Calculated properties

gaseous NbO(NH2)3⁺, doublet, cation of: triamidooxoniobium by ωB97X-D3(BJ) => niobium–oxygen distance 1.671 Å, shortest central atom–ligand distance d(Nb–N) 1.950 Å, longest Nb–N distance from the central atom to a ligand 2.195 Å, smallest nitrogen–niobium–nitrogen angle 104 °, largest angle subtended at Nb by two N atoms 119 °, θ_min(N–Nb–O) 103 °
the gas-phase protolysis NbF5 + HCOOH → Nb(HCOO)F4 + HF by ωB97X-D3(BJ) => distance between the newly bonded Nb and O atoms in the first product 2.15 Å, Nb–O Mayer bond order in the first product (new bond) 1.09, Hirshfeld charge q(Nb) in the first product 1.09 e, H-F distance (new bond, second product) 0.93 Å, Mayer bond index for the H-F bond formed in the second product 0.97